Relaxed structures from a DFT study of C on O's site in a stack of amorphous Al2O3 between TiN(001) electrodes with 5.2 more O per nm²

They can include metastable forms and reference structures, such as a clean host or a free molecule. Learned potentials proposed many of the starting structures, and made any amorphous part.

A periodic cell (Al68CN65O113Ti65), relaxed in r2SCAN:
312
Lattice="10.79 0 0 0 10.79 0 0.1492 -0.0123 27.499" pbc="T T T"
Ti 8.795 4.141 0.013
N 0.951 0.536 0.136
N 9.284 2.172 0.136
N 6.78 3.816 0.146
N 0.136 4.598 0.121
Ti 2.279 5.024 0.065
N 4.287 5.486 0.067
N 8.455 6.346 0.115
Ti 10.593 6.835 0.084
Ti 8.049 8.481 0.058
N 7.599 10.451 0.141
N 5.129 1.306 0.159
N 2.646 2.971 0.153
N 1.816 7.146 0.229
N 5.909 7.941 0.18
N 10.097 8.834 0.18
N 3.47 9.592 0.2
N 8.851 4.232 2.141
N 9.687 0.098 2.198
Ti 0.961 0.531 2.232
N 3.053 0.911 2.209
Ti 5.126 1.335 2.209
N 7.194 1.745 2.203
Ti 9.276 2.133 2.219
N 0.565 2.574 2.184
Ti 2.667 2.973 2.228
N 4.709 3.401 2.224
Ti 6.748 3.797 2.213
Ti 0.15 4.604 2.199
N 2.225 5.056 2.189
Ti 4.309 5.478 2.241
N 6.362 5.895 2.162
Ti 8.422 6.321 2.195
N 10.522 6.731 2.189
N 3.878 7.55 2.245
Ti 5.896 7.969 2.212
N 8.02 8.398 2.176
N 1.393 9.232 2.224
Ti 3.466 9.624 2.226
N 5.534 10.045 2.207
Ti 7.608 10.482 2.231
Ti 1.852 7.158 2.256
Ti 10.115 8.859 2.258
Ti 9.69 0.097 4.331
N 0.976 0.507 4.328
N 5.13 1.332 4.327
Ti 7.2 1.75 4.345
N 9.278 2.164 4.322
Ti 0.567 2.584 4.345
N 2.639 2.993 4.33
N 6.784 3.824 4.33
Ti 8.861 4.246 4.322
N 0.146 4.657 4.319
Ti 2.217 5.069 4.321
N 4.297 5.481 4.346
Ti 6.374 5.893 4.324
N 8.445 6.317 4.316
Ti 10.515 6.731 4.298
N 1.804 7.146 4.348
N 5.956 7.973 4.33
Ti 8.03 8.391 4.3
N 10.105 8.811 4.348
Ti 1.389 9.219 4.338
N 3.465 9.632 4.335
Ti 5.543 10.049 4.348
N 7.618 10.468 4.333
Ti 3.059 0.913 4.351
Ti 4.716 3.406 4.367
Ti 3.878 7.561 4.378
Ti 0.97 0.492 6.432
Ti 5.137 1.324 6.426
Ti 9.3 2.149 6.433
Ti 2.629 2.996 6.428
Ti 0.144 4.683 6.423
Ti 8.475 6.358 6.425
N 10.512 6.74 6.446
Ti 5.991 7.988 6.425
Ti 3.466 9.632 6.426
Ti 7.643 10.453 6.43
N 9.699 0.091 6.46
N 3.054 0.918 6.48
N 7.214 1.747 6.478
N 0.568 2.592 6.485
N 4.713 3.41 6.504
Ti 6.797 3.832 6.454
N 8.87 4.25 6.48
N 2.214 5.077 6.489
Ti 4.29 5.494 6.468
N 6.384 5.908 6.478
Ti 1.758 7.153 6.458
N 3.885 7.564 6.498
N 8.037 8.4 6.471
Ti 10.093 8.811 6.464
N 1.385 9.222 6.471
N 5.551 10.05 6.476
N 1.014 0.518 8.481
N 5.126 1.333 8.492
N 9.308 2.179 8.476
N 2.642 2.987 8.506
N 6.803 3.816 8.516
N 4.309 5.501 8.529
N 8.441 6.357 8.509
N 1.771 7.144 8.488
N 5.993 7.987 8.512
N 10.078 8.819 8.536
N 3.482 9.633 8.497
N 7.635 10.47 8.533
Ti 8.913 4.231 8.635
N 0.132 4.695 8.571
Ti 3.907 7.614 8.636
Ti 3.051 0.888 8.684
Ti 7.222 1.698 8.678
Ti 0.612 2.573 8.714
Ti 4.655 3.35 8.653
Ti 2.148 5.122 8.737
Ti 6.459 5.963 8.678
Ti 5.544 10.053 8.736
Ti 1.391 9.21 8.79
Ti 9.752 0.123 8.868
Ti 7.996 8.465 8.903
Ti 10.422 6.791 8.995
O 9.977 0.237 10.543
O 7.173 1.928 10.475
O 4.828 3.616 10.549
O 8.658 4.12 10.541
O 2.503 5.192 10.517
O 6.293 5.609 10.482
O 3.92 7.363 10.512
O 1.56 9.062 10.496
O 3.095 0.934 10.577
O 0.63 2.65 10.61
O 5.549 10.018 10.557
O 10.113 6.946 10.713
Al 6.793 3.799 10.791
Al 4.411 5.59 10.754
O 7.874 8.56 10.805
Al 10.015 3.44 11.471
Al 2.652 8.181 11.527
Al 4.398 0.179 11.693
Al 2.069 1.928 11.721
Al 9.248 8.032 11.85
Al 6.824 9.662 11.987
Al 1.864 5.111 12.238
Al 7.307 1.503 12.252
O 3.601 9.446 12.331
Al 10.055 0.178 12.369
O 2.626 3.473 12.391
O 0.11 4.6 12.428
O 8.235 10.718 12.357
O 9.168 2.232 12.477
O 6.443 3.148 12.482
O 4.492 5.328 12.491
O 1.938 6.91 12.483
O 10.432 9.194 12.494
O 5.949 0.352 12.63
Al 4.567 3.421 12.572
O 0.983 0.956 12.7
O 3.985 1.57 12.783
O 6.038 8.602 13.258
O 8.598 7.909 13.516
Al 4.376 8.809 13.796
Al 10.432 8.524 14.148
Al 9.305 2.488 14.241
Al 10.688 4.894 14.231
O 1.841 5.078 14.161
O 10.026 0.528 14.286
O 8.945 4.272 14.257
Al 4.824 5.682 14.325
O 10.694 6.737 14.335
O 3.804 7.233 14.339
O 4.444 3.865 14.379
Al 1.945 6.982 14.375
O 1.48 8.78 14.426
Al 4.1 1.062 14.547
Al 0.965 1.154 14.516
O 6.572 6.147 14.461
Al 7.116 7.978 14.554
O 2.573 1.893 14.718
Al 2.741 3.628 14.714
O 0.193 2.805 14.863
O 3.842 10.107 14.909
O 8.014 1.625 15.067
Al 7.804 5.165 15.261
O 7.416 9.714 15.386
Al 8.849 10.719 15.493
Al 2.291 9.614 15.738
O 9.907 9.093 15.758
O 5.155 1.522 15.886
O 1.316 0.253 16.032
Al 6.718 2.28 15.993
O 10.641 4.919 16.119
O 1.523 6.905 16.146
O 6.95 3.986 16.241
O 8.65 6.426 16.247
Al 10.506 6.655 16.189
O 6.093 7.945 16.236
O 4.467 5.597 16.323
O 2.347 3.768 16.459
Al 0.597 3.462 16.59
Al 6.92 9.308 17.043
Al 5.495 6.648 17.217
O 2.846 8.778 17.223
O 8.932 0.136 17.318
Al 3.512 4.609 17.442
Al 9.857 9.28 17.574
O 6.823 1.921 17.737
Al 1.377 0.782 17.839
Al 5.002 1.525 17.835
Al 1.774 7.342 17.798
O 10.551 7.495 17.833
O 3.258 0.935 17.903
C 10.88 2.281 17.974
Al 8.333 6.702 17.988
O 8.189 8.489 18.006
O 4.721 3.432 18.148
O 6.79 5.821 18.115
O 0.636 9.92 18.136
O 5.688 10.063 18.098
Al 6.808 3.865 18.158
Al 4.175 9.11 18.286
Al 9.009 1.691 18.378
O 8.566 3.523 18.416
O 2.492 5.761 18.386
O 4.717 7.448 18.588
O 0.251 3.376 19.282
O 9.305 6.049 19.4
O 1.479 7.662 19.615
Al 3.279 0.954 19.723
O 5.07 1.209 19.718
Al 9.477 4.279 19.656
O 1.54 0.701 19.782
O 3.703 9.832 19.828
O 6.522 3.804 19.907
Al 10.482 7.362 19.894
Al 0.966 9.786 19.878
O 9.167 1.175 20.147
O 4.308 5.263 20.14
Al 2.735 6.173 20.148
O 10.024 9.152 20.09
Al 4.77 3.49 20.212
Al 5.669 10.274 20.218
O 3.118 2.691 20.321
Al 5.221 6.839 20.276
O 6.166 8.468 20.468
Al 1.486 3.229 20.566
O 1.644 4.999 21.014
O 3.682 7.426 21.147
Al 8.863 10.289 21.071
O 7.108 0.075 21.209
O 8.916 3.841 21.314
O 6.601 6.162 21.358
Al 6.942 4.319 21.54
O 1.653 9.63 21.499
O 10.595 6.821 21.637
Al 9.669 2.054 21.702
Al 3.389 9.117 21.651
Al 7.028 7.825 21.848
O 4.833 10.164 21.915
O 0.585 2.609 21.951
O 5.4 3.362 21.978
O 8.534 8.679 22.086
O 9.955 0.245 22.324
Al 0.863 5.657 22.436
Al 6.026 0.409 22.662
Al 0.72 10.336 22.849
Al 9.799 7.763 22.92
O 7.302 4.567 23.306
O 9.015 2.396 23.411
O 1.716 0.879 23.542
O 4.734 1.356 23.506
O 1.983 6.551 23.462
O 6.405 7.735 23.523
O 3.092 9.35 23.521
Al 4.575 3.273 23.576
O 2.786 3.651 23.581
O 10.888 4.536 23.616
O 0.316 8.749 23.591
Al 1.3 2.668 23.66
Al 9.006 4.257 23.653
O 8.977 6.437 23.741
O 4.738 5.23 23.803
O 7.305 10.619 23.815
Al 6.314 5.931 23.927
Al 3.36 0.282 24.017
Al 2.011 8.161 24.313
Al 8.515 1.035 24.447
Al 3.133 5.519 24.38
Al 6.931 9.041 24.633
O 0.684 2.838 25.445
O 4.865 3.29 25.445
O 3.529 7.22 25.377
O 9.705 0.226 25.474
O 9.177 4.49 25.54
Al 0.291 4.733 25.498
Al 8.726 6.466 25.515
O 7.437 1.794 25.617
O 6.885 6.008 25.611
O 8.207 8.289 25.627
O 5.624 9.671 25.611
O 3.261 0.73 25.69
O 2.076 5.048 25.721
O 10.605 6.53 25.76
O 1.6 9.075 25.75
Ti 4.87 3.358 27.147
Ti 3.905 7.5 27.11
Ti 9.839 0.095 27.226
Ti 7.309 1.701 27.336
Ti 0.732 2.501 27.285
Ti 5.617 9.966 27.349
Ti 3.221 0.903 27.389
Ti 6.451 5.919 27.446
Ti 1.536 9.257 27.446

A periodic cell (Al68CN65O113Ti65), relaxed in r2SCAN:
312
Lattice="10.79 0 0 0 10.79 0 0.1492 -0.0123 27.499" pbc="T T T"
Ti 8.818 4.152 0.004
N 0.964 0.538 0.135
N 5.143 1.315 0.15
N 9.303 2.175 0.13
N 2.661 2.977 0.146
N 6.796 3.819 0.138
N 0.163 4.606 0.106
Ti 2.303 5.026 0.072
N 4.317 5.461 0.096
N 8.476 6.348 0.115
Ti 10.614 6.844 0.084
Ti 8.057 8.479 0.063
N 7.621 10.458 0.141
N 1.828 7.153 0.237
N 5.936 7.952 0.193
N 10.113 8.838 0.183
N 3.487 9.612 0.203
N 8.87 4.232 2.135
N 9.703 0.1 2.2
Ti 0.975 0.534 2.23
N 3.067 0.914 2.209
Ti 5.141 1.341 2.21
N 7.212 1.746 2.198
Ti 9.295 2.135 2.215
N 0.58 2.574 2.184
Ti 2.681 2.969 2.227
N 4.726 3.397 2.228
Ti 6.769 3.794 2.215
Ti 0.168 4.603 2.199
N 2.242 5.054 2.187
Ti 4.327 5.462 2.242
N 6.382 5.893 2.163
Ti 8.445 6.318 2.196
N 10.538 6.732 2.189
N 3.896 7.55 2.226
Ti 5.923 7.974 2.223
N 8.038 8.399 2.178
N 1.408 9.234 2.223
Ti 3.483 9.638 2.238
N 5.552 10.049 2.208
Ti 7.624 10.486 2.233
Ti 1.859 7.158 2.257
Ti 10.126 8.86 2.259
Ti 9.705 0.094 4.334
N 0.99 0.503 4.331
N 5.144 1.328 4.327
Ti 7.216 1.747 4.344
N 9.292 2.16 4.321
N 2.653 2.989 4.331
N 6.799 3.82 4.329
Ti 8.876 4.241 4.315
N 0.161 4.653 4.319
Ti 2.233 5.064 4.316
N 4.312 5.476 4.348
Ti 6.388 5.888 4.32
N 8.46 6.313 4.317
Ti 10.532 6.726 4.3
N 5.97 7.97 4.334
Ti 8.046 8.388 4.305
Ti 1.402 9.216 4.337
N 3.48 9.628 4.339
Ti 5.557 10.046 4.347
N 7.633 10.465 4.336
Ti 3.072 0.91 4.353
Ti 0.579 2.579 4.351
Ti 4.73 3.4 4.365
N 1.819 7.142 4.351
Ti 3.891 7.555 4.369
N 10.12 8.807 4.351
Ti 0.985 0.48 6.439
Ti 5.148 1.312 6.428
Ti 9.31 2.141 6.434
Ti 2.642 2.988 6.431
Ti 0.156 4.678 6.425
Ti 8.485 6.348 6.426
N 10.525 6.732 6.449
Ti 5.997 7.978 6.427
Ti 3.476 9.622 6.43
Ti 7.655 10.445 6.434
N 9.712 0.083 6.464
N 3.066 0.909 6.487
N 7.226 1.738 6.477
N 0.579 2.583 6.489
N 4.726 3.401 6.496
Ti 6.81 3.827 6.451
N 8.883 4.243 6.478
N 2.227 5.067 6.484
Ti 4.3 5.487 6.467
N 6.395 5.9 6.476
Ti 1.776 7.144 6.462
N 3.897 7.555 6.5
N 8.049 8.392 6.479
Ti 10.11 8.803 6.469
N 1.399 9.213 6.475
N 5.562 10.04 6.475
N 1.029 0.505 8.493
N 5.136 1.32 8.492
N 9.315 2.165 8.48
N 2.652 2.973 8.51
N 6.819 3.811 8.499
N 4.317 5.49 8.521
N 8.448 6.342 8.508
N 1.787 7.129 8.489
N 5.998 7.969 8.511
N 10.093 8.805 8.539
N 3.486 9.618 8.502
N 7.646 10.46 8.54
N 0.141 4.682 8.564
Ti 3.063 0.878 8.698
Ti 7.24 1.69 8.68
Ti 0.605 2.569 8.69
Ti 4.673 3.336 8.659
Ti 8.909 4.226 8.656
Ti 6.463 5.946 8.692
Ti 3.918 7.591 8.667
Ti 2.167 5.103 8.758
Ti 1.411 9.188 8.815
Ti 5.547 10.039 8.75
Ti 9.77 0.104 8.887
Ti 8.009 8.447 8.878
Ti 10.438 6.767 8.984
O 7.186 1.938 10.471
O 4.858 3.607 10.508
O 2.507 5.168 10.524
O 6.294 5.596 10.499
O 3.924 7.312 10.536
O 1.574 8.992 10.52
O 5.513 9.954 10.543
O 10.016 0.187 10.562
O 3.123 0.927 10.612
O 0.583 2.633 10.597
O 8.656 4.132 10.552
O 10.125 6.894 10.701
Al 6.775 3.782 10.836
Al 4.415 5.53 10.783
O 7.887 8.525 10.789
Al 10.008 3.455 11.508
Al 1.982 1.914 11.634
Al 2.644 8.102 11.576
Al 4.378 0.158 11.753
Al 9.239 7.958 11.837
Al 6.841 9.638 11.94
Al 7.339 1.478 12.241
O 2.69 3.38 12.264
Al 1.917 4.992 12.3
O 3.6 9.39 12.347
Al 10.098 0.084 12.393
O 8.271 10.672 12.361
O 5.989 0.328 12.526
O 9.105 2.25 12.457
O 6.401 3.108 12.508
O 0.171 4.535 12.491
O 4.486 5.247 12.526
O 1.982 6.787 12.531
O 10.428 9.096 12.511
O 1.031 0.899 12.693
Al 4.514 3.331 12.709
O 4.031 1.495 12.952
O 6.056 8.555 13.201
O 8.619 7.77 13.51
Al 4.413 8.765 13.79
Al 10.423 8.348 14.143
Al 9.303 2.459 14.217
O 10.04 0.538 14.258
O 8.962 4.246 14.332
O 1.937 4.958 14.305
Al 4.833 5.652 14.312
O 1.478 8.64 14.345
Al 10.79 4.652 14.377
O 10.715 6.558 14.421
Al 1.954 6.867 14.414
O 3.834 7.194 14.378
Al 0.991 1.249 14.491
O 4.446 3.869 14.507
O 6.56 6.134 14.517
Al 7.123 7.972 14.523
Al 4.049 1.049 14.678
O 0.179 2.824 14.667
O 2.591 1.998 14.917
O 3.863 10.06 14.907
O 8.007 1.603 15.045
Al 2.833 3.694 15.228
Al 7.821 5.15 15.279
O 7.416 9.696 15.253
Al 8.845 10.681 15.394
Al 2.293 9.492 15.614
O 9.888 9.057 15.695
O 1.364 0.14 15.867
O 5.218 1.483 15.934
Al 6.751 2.296 15.983
O 1.522 6.924 16.187
O 6.122 8.018 16.209
O 6.948 3.991 16.274
O 10.755 4.779 16.333
O 8.689 6.331 16.316
Al 10.537 6.509 16.256
O 4.412 5.592 16.484
O 2.428 3.765 16.971
Al 7.002 9.427 16.988
Al 5.485 6.735 17.168
O 2.819 8.841 17.196
O 8.705 10.772 17.258
Al 0.71 3.723 17.471
Al 9.788 9.213 17.492
Al 1.411 0.62 17.615
C 10.707 1.934 17.576
O 6.96 1.906 17.747
O 3.316 0.84 17.817
Al 5.104 1.424 17.829
Al 1.713 7.473 17.816
Al 3.652 4.743 17.863
O 10.524 7.449 17.864
Al 8.289 6.701 18.012
O 8.154 8.459 17.982
O 0.573 9.837 18.019
O 5.7 10.216 18.017
O 4.873 3.35 18.164
Al 6.818 3.907 18.164
O 6.723 5.871 18.151
Al 4.168 9.265 18.198
Al 8.805 1.682 18.292
O 8.622 3.602 18.415
O 2.348 5.915 18.461
O 4.718 7.602 18.508
O 0.372 3.932 19.299
O 1.471 0.708 19.53
O 9.189 6.156 19.495
Al 3.205 1.012 19.619
O 1.435 7.856 19.643
Al 9.444 4.4 19.703
O 5.025 1.279 19.753
O 4.299 5.28 19.769
Al 0.927 9.788 19.784
O 3.733 9.904 19.811
O 6.577 3.791 19.926
Al 10.439 7.424 19.897
O 9.123 1.243 20.058
Al 4.829 3.357 20.146
Al 5.26 6.895 20.105
O 9.985 9.213 20.082
O 3.05 2.759 20.182
Al 2.734 6.299 20.153
Al 5.637 10.306 20.248
O 6.191 8.521 20.394
Al 1.517 3.47 20.618
Al 8.812 10.337 21.015
O 3.734 7.463 21.092
O 7.08 0.149 21.199
O 1.84 5.143 21.181
O 8.911 3.906 21.343
O 6.519 6.2 21.283
O 1.657 9.792 21.42
Al 6.87 4.39 21.544
Al 9.615 2.12 21.65
O 10.642 6.862 21.645
Al 3.375 9.17 21.611
O 0.544 2.665 21.845
Al 6.959 7.85 21.819
O 5.306 3.467 21.938
O 4.87 10.108 21.939
O 8.478 8.695 22.038
O 9.885 0.326 22.246
Al 0.933 5.76 22.529
Al 6.016 0.401 22.694
Al 0.654 10.451 22.733
Al 9.74 7.793 22.867
O 7.269 4.629 23.287
O 4.707 1.376 23.449
O 9.024 2.445 23.401
O 1.62 0.922 23.524
Al 4.48 3.324 23.546
O 2.739 3.526 23.457
O 6.405 7.74 23.519
O 0.217 8.875 23.494
O 3.02 9.43 23.475
Al 1.226 2.713 23.611
Al 9.004 4.324 23.611
O 0.134 4.568 23.604
O 1.994 6.718 23.571
O 9.004 6.443 23.72
O 4.674 5.287 23.81
O 7.323 10.633 23.808
Al 3.289 0.372 23.984
Al 6.272 5.952 23.974
Al 1.811 8.369 24.216
Al 8.52 1.076 24.441
Al 3.23 5.861 24.564
Al 6.949 9.05 24.636
O 0.682 2.871 25.437
O 4.858 3.31 25.41
O 9.709 0.251 25.46
O 9.192 4.52 25.518
Al 0.327 4.756 25.495
Al 8.744 6.469 25.51
O 3.772 7.29 25.517
O 7.44 1.817 25.613
O 6.9 6.015 25.621
O 8.227 8.289 25.616
O 5.666 9.712 25.617
O 3.242 0.751 25.671
O 2.13 5.086 25.698
O 10.623 6.551 25.75
O 1.568 9.085 25.751
Ti 4.883 3.358 27.115
Ti 9.853 0.099 27.213
Ti 7.328 1.715 27.336
Ti 0.746 2.51 27.265
Ti 3.985 7.536 27.259
Ti 3.233 0.901 27.378
Ti 5.648 9.993 27.351
Ti 6.476 5.9 27.468
Ti 1.558 9.253 27.462

A periodic cell (Al68CN65O113Ti65), relaxed in r2SCAN:
312
Lattice="10.79 0 0 0 10.79 0 0.1492 -0.0123 27.499" pbc="T T T"
Ti 8.798 4.162 0.039
Ti 6.294 5.932 0.005
N 9.283 2.185 0.14
N 6.772 3.829 0.147
N 0.142 4.617 0.11
Ti 2.288 5.034 0.094
N 4.291 5.491 0.065
N 8.466 6.359 0.119
Ti 10.598 6.856 0.098
Ti 8.055 8.492 0.081
N 7.599 10.466 0.144
N 0.947 0.558 0.159
N 5.127 1.326 0.161
N 2.646 2.988 0.16
N 1.806 7.176 0.235
N 5.91 7.968 0.19
N 10.091 8.85 0.194
N 3.469 9.617 0.203
N 8.851 4.242 2.141
N 9.684 0.11 2.203
Ti 0.958 0.545 2.244
N 3.051 0.923 2.215
Ti 5.125 1.347 2.22
N 7.194 1.755 2.201
Ti 9.275 2.147 2.222
N 0.563 2.586 2.188
Ti 2.668 2.982 2.234
N 4.707 3.411 2.228
Ti 6.746 3.805 2.219
Ti 0.155 4.617 2.2
N 2.224 5.067 2.191
Ti 4.304 5.477 2.239
N 6.363 5.906 2.163
Ti 8.431 6.329 2.197
N 10.522 6.743 2.193
N 3.877 7.56 2.214
Ti 5.902 7.988 2.223
N 8.02 8.409 2.184
N 1.39 9.246 2.231
Ti 3.467 9.644 2.244
N 5.534 10.059 2.209
Ti 7.605 10.495 2.239
Ti 1.838 7.172 2.264
Ti 10.11 8.867 2.271
Ti 9.689 0.104 4.335
N 0.974 0.511 4.335
N 5.128 1.337 4.326
Ti 7.199 1.756 4.348
N 9.276 2.17 4.32
N 2.638 2.998 4.331
N 6.782 3.829 4.331
Ti 8.86 4.251 4.316
N 0.146 4.662 4.317
Ti 2.219 5.074 4.31
N 4.296 5.486 4.348
Ti 6.371 5.897 4.311
N 8.444 6.322 4.316
Ti 10.517 6.734 4.303
N 5.953 7.979 4.328
Ti 8.028 8.397 4.32
Ti 1.386 9.225 4.339
N 3.463 9.637 4.337
N 7.616 10.474 4.332
Ti 3.057 0.918 4.358
Ti 0.566 2.591 4.362
Ti 4.712 3.411 4.371
N 1.803 7.151 4.351
Ti 3.876 7.564 4.37
N 10.104 8.817 4.355
Ti 5.54 10.054 4.352
Ti 0.966 0.481 6.434
Ti 5.132 1.318 6.42
Ti 9.298 2.147 6.426
Ti 2.631 2.993 6.428
Ti 0.14 4.689 6.417
Ti 8.475 6.352 6.42
Ti 5.973 7.982 6.419
Ti 3.453 9.627 6.424
Ti 7.647 10.46 6.423
N 9.699 0.09 6.47
N 3.05 0.914 6.492
N 7.211 1.749 6.474
N 0.565 2.589 6.488
N 4.711 3.407 6.496
Ti 6.795 3.838 6.45
N 8.87 4.25 6.474
N 2.214 5.073 6.484
Ti 4.288 5.49 6.467
N 6.381 5.908 6.473
N 10.512 6.74 6.452
Ti 1.764 7.154 6.455
N 3.881 7.56 6.496
N 8.037 8.402 6.501
Ti 10.108 8.813 6.46
N 1.386 9.219 6.48
N 5.547 10.046 6.477
N 1.003 0.502 8.507
N 5.122 1.322 8.489
N 9.303 2.165 8.472
N 2.639 2.974 8.508
N 6.809 3.821 8.513
N 4.306 5.49 8.523
N 8.44 6.348 8.499
N 1.77 7.133 8.488
N 5.984 7.973 8.501
N 10.089 8.818 8.543
N 3.47 9.623 8.498
N 7.637 10.474 8.528
Ti 7.237 1.691 8.627
Ti 0.593 2.566 8.629
Ti 4.651 3.324 8.623
Ti 8.907 4.239 8.621
N 0.133 4.689 8.559
Ti 3.906 7.602 8.635
Ti 3.053 0.874 8.663
Ti 2.141 5.105 8.721
Ti 6.457 5.967 8.665
Ti 5.531 10.043 8.7
Ti 8.007 8.461 8.756
Ti 1.395 9.192 8.814
Ti 9.749 0.113 8.878
Ti 10.435 6.768 8.957
O 7.205 1.949 10.443
O 4.845 3.592 10.507
O 8.663 4.151 10.541
O 2.493 5.145 10.506
O 6.28 5.615 10.479
O 3.924 7.304 10.52
O 1.579 8.997 10.531
O 5.492 9.932 10.524
O 9.924 0.193 10.594
O 3.127 0.934 10.619
O 0.575 2.626 10.585
Al 6.774 3.812 10.734
Al 4.396 5.515 10.694
O 10.139 6.872 10.695
O 7.91 8.593 10.788
Al 10.021 3.471 11.461
Al 2.663 8.084 11.55
Al 1.963 1.933 11.569
Al 4.392 0.163 11.71
Al 9.251 7.958 11.769
Al 6.815 9.615 11.836
Al 7.324 1.602 12.181
Al 1.933 4.966 12.249
Al 10.238 0.065 12.345
O 2.698 3.348 12.282
O 3.638 9.376 12.337
O 6.068 0.355 12.427
O 9.113 2.264 12.441
O 6.422 3.177 12.461
O 0.205 4.471 12.524
O 4.471 5.236 12.457
O 2.036 6.75 12.536
O 10.464 9.079 12.474
Al 4.533 3.322 12.624
O 8.299 10.63 12.618
O 1.079 0.907 12.704
O 4.124 1.491 12.968
O 6.12 8.598 13.231
O 8.673 7.76 13.483
Al 4.447 8.748 13.762
Al 10.525 8.269 14.054
Al 9.323 2.537 14.178
Al 4.876 5.631 14.152
O 10.065 0.48 14.254
O 10.8 6.491 14.329
O 1.569 8.61 14.275
Al 8.402 0 14.384
O 9.004 4.273 14.381
Al 10.866 4.639 14.415
O 1.985 4.926 14.372
Al 2.008 6.823 14.41
O 3.903 7.163 14.377
Al 1.003 1.247 14.506
O 4.495 3.88 14.487
O 6.592 6.08 14.453
Al 7.18 7.866 14.475
Al 4.084 1.06 14.669
O 0.169 2.799 14.738
O 7.869 1.675 14.791
O 3.934 10.063 14.881
O 2.618 1.987 14.959
Al 2.906 3.684 15.265
Al 7.826 5.135 15.298
O 7.587 9.663 15.345
Al 2.368 9.463 15.549
O 10.095 8.52 15.748
O 1.389 0.08 15.844
O 5.258 1.482 15.947
Al 6.79 2.293 16
Al 10.477 6.677 16.139
O 6.133 7.968 16.129
O 1.518 6.968 16.202
O 6.986 3.979 16.335
O 8.633 6.346 16.31
O 10.774 4.896 16.402
O 4.421 5.556 16.584
Al 6.93 9.327 16.935
O 2.48 3.731 17.042
O 2.946 8.795 17.1
Al 5.447 6.767 17.173
O 9.398 0.057 17.316
Al 9.924 9.089 17.382
Al 1.366 0.495 17.583
C 10.132 1.104 17.592
O 7.066 1.774 17.723
Al 1.051 4.55 17.694
O 3.355 0.745 17.808
Al 5.159 1.352 17.815
Al 1.641 7.644 17.796
Al 3.753 4.684 17.941
O 8.209 8.581 17.91
O 5.722 10.221 17.925
Al 8.355 6.777 18.023
O 10.455 7.348 17.968
O 0.791 9.546 17.995
O 4.956 3.293 18.181
Al 6.779 4.09 18.195
O 6.739 5.968 18.169
Al 4.166 9.34 18.179
O 2.152 5.826 18.429
O 8.592 3.771 18.487
O 4.74 7.677 18.506
Al 8.653 2.001 18.58
O 0.363 3.961 19.301
O 1.441 0.652 19.439
Al 3.19 0.956 19.598
O 9.106 6.232 19.604
O 4.244 5.354 19.651
O 1.468 7.801 19.682
O 5.055 1.246 19.754
Al 9.462 4.505 19.805
Al 0.978 9.739 19.829
O 3.758 9.91 19.826
O 6.571 3.774 19.943
Al 10.422 7.438 19.971
Al 2.689 6.327 20.138
Al 5.246 6.932 20.103
O 10.031 9.25 20.087
O 9.077 1.35 20.18
O 3.054 2.704 20.157
Al 4.89 3.148 20.188
Al 5.654 10.263 20.339
O 6.237 8.513 20.404
Al 1.534 3.455 20.645
O 3.736 7.466 21.085
Al 8.839 10.308 21.112
O 7.097 0.125 21.242
O 1.857 5.132 21.167
O 6.487 6.187 21.263
O 8.917 3.944 21.395
O 1.704 9.813 21.44
Al 6.843 4.401 21.576
O 10.662 6.838 21.672
Al 3.386 9.146 21.7
Al 9.637 2.129 21.75
Al 7.002 7.808 21.836
O 0.56 2.663 21.858
O 5.296 3.433 21.944
O 8.534 8.653 22.042
O 4.894 10.073 21.979
O 9.949 0.304 22.275
Al 0.962 5.73 22.55
Al 6.03 0.369 22.77
Al 0.701 10.392 22.826
Al 9.792 7.769 22.945
O 7.245 4.626 23.302
O 9.014 2.444 23.439
O 2.744 3.517 23.429
O 1.64 0.922 23.545
O 4.714 1.36 23.462
O 2.029 6.692 23.54
O 6.417 7.732 23.517
O 0.302 8.807 23.537
O 3.041 9.434 23.514
Al 4.48 3.315 23.586
Al 8.994 4.351 23.649
O 0.135 4.557 23.613
Al 1.237 2.708 23.667
O 8.989 6.418 23.73
O 4.669 5.295 23.827
O 7.358 10.61 23.833
Al 3.294 0.374 24.043
Al 6.266 5.95 24.016
Al 1.975 8.29 24.382
Al 8.512 1.086 24.509
Al 3.216 5.842 24.585
Al 6.95 9.032 24.672
O 0.672 2.87 25.45
O 4.844 3.313 25.415
O 9.714 0.257 25.481
O 9.18 4.525 25.523
Al 0.313 4.752 25.528
Al 8.736 6.463 25.545
O 3.554 7.392 25.46
O 7.399 1.826 25.624
O 6.892 6.029 25.639
O 8.24 8.284 25.617
O 5.644 9.71 25.602
O 3.243 0.791 25.703
O 2.115 5.069 25.7
O 10.621 6.557 25.75
O 1.523 9.209 25.762
Ti 4.869 3.37 27.132
Ti 9.835 0.112 27.247
Ti 0.728 2.512 27.302
Ti 3.929 7.566 27.269
Ti 3.221 0.922 27.418
Ti 7.304 1.725 27.36
Ti 5.632 9.997 27.354
Ti 1.522 9.281 27.483
